1. Ni₃Al₄ intermetallic (space group C2/m, no. 12), [100] axis strained by -2.4%, remaining dimensions unchanged: PBE calculated band gap 0.0 eV
2. PdPtNi₆ intermetallic (space group Pmm2, no. 25), FM state: LDA net moment 0.6 μB/atom